First-principles data

Formula, Symmetry, System, Theory, Remark, Substitutional energy [eV]
SrAgCu, I-4m2, "Mn substitutional on Cu (Mn(Cu)), sublattice concentration 1/10", MACE-MPA-0 (machine-learned potential), -, 1.14
Mg4CuGa, I422, "Ag substitutional on Mg (Ag(Mg)), sublattice concentration 1/16", r2SCAN+SOC, doubtful, 0.11
WPt4, C2/m, "Ni substitutional on Pt (Ni(Pt)), sublattice concentration 1/24", PET-OMat-S (machine-learned potential), -, 0.11
U2N2Te, I4/mmm, "O substitutional on N (O(N)), sublattice concentration 1/10", BEEF-vdW, doubtful: it includes the strain energy of another functional's geometry, -2.55
L1₂-ordered Pt3Ag, -, "Re substitutional on Ag (Re(Ag)), sublattice concentration 1/8", r2SCAN+SOC, -, -0.67
CaIrNiP2, I-4m2, "Te substitutional on P (Te(P)), sublattice concentration 1/10", PBEsol, -, 1.42
Sr2Ni4Ga3Sn, C222, "Cu substitutional on Ni (Cu(Ni)) (site 2 of 3), sublattice concentration 1/12", PBEsol, -, 0.25
BaScCuSe3, Cmcm, "Cl substitutional on Se (Cl(Se)) (4-fold site), sublattice concentration 1/18", HSE06, -, 0.69
Hf5RuZn4, P4/mmm, "Zr substitutional on Hf (Zr(Hf)) (site 1 of 3), sublattice concentration 1/20", SG4, -, -0.16
Cs2PdSb2, C2/c, "Au substituting for Pd, 1 in 6", PBEsol, doubtful, 0.60
Sc6AlSn, P4/mmm, "Cd substitutional on Sn (Cd(Sn)), sublattice concentration 1/4", r2SCAN+SOC, doubtful: it includes the strain energy of another functional's geometry, 1.10
Ba3FeN3, P63/m, "S substituting for N, 1 in 12", PBEsol, -, -0.94
scheelite-type calcium molybdenum oxide, I41/a, "Ta substitutional on Mo (Ta(Mo)), sublattice concentration 1/8", LDA, doubtful: it includes the strain energy of another functional's geometry, 0.09
Sc8C3NS3, R-3m, "In substitutional on Sc (In(Sc)) (6-fold site), sublattice concentration 1/16", HSE06, -, 4.16
ordered In0.8Al0.2N, R3m, "O substitutional on N (O(N)) (site 5 of 5), sublattice concentration 1/15", r2SCAN+rVV10, doubtful: it includes the strain energy of another functional's geometry, -2.28
ordered YSc1.5Al0.5N3, C2, "Ga substitutional on Sc (Ga(Sc)) (site 2 of 3), sublattice concentration 1/9", MACE-MPA-0 (machine-learned potential), -, 3.85
dihafnium silicide, I4/mcm, "Al substitutional on Si (Al(Si)), sublattice concentration 1/8", PBEsol, -, 1.56
A15 V3Au, Pm-3n, "Ti substitutional on Au (Ti(Au)), sublattice concentration 1/8", PBEsol, -, -0.07
ordered Rb1.5K0.5ZnGe, Pm, "Ba substitutional on Rb (Ba(Rb)) (site 3 of 3), sublattice concentration 1/12", r²SCAN, -, -0.23
MnFe6Ge, P-6m2, "Zn substituting for Fe (site 2 of 2), 1 in 18", MS-B86bl, doubtful: it includes the strain energy of another functional's geometry, 4.36
Nb3S4, P63/m, "P substitutional on S (P(S)) (6-fold site), sublattice concentration 1/16", r2SCAN+D3(BJ)-ATM, -, 0.74
Cs3Ag2Cl3Br2, Fmmm, "Te substitutional on Cl (Te(Cl)) (next to 6 Cs), sublattice concentration 1/9", MACE-MPA-0+D3(BJ) (machine-learned potential), -, 3.44
Ca2Rh4AlSi3, C222, "As substitutional on Si (As(Si)) (4-fold site), sublattice concentration 1/9", HSE06, -, 0.06
AgCu2AlS4, I-42m, "Ni substitutional on Al (Ni(Al)), sublattice concentration 1/4", PBEsol, -, 1.95